DFT results

| crystal | case | method | off-center displacement of Gd [Å] |
|---|---|---|---|
| gallium nitride GaN | Gd dopant on a Ga site, neutral | DFT (r2SCAN) | 0.05 |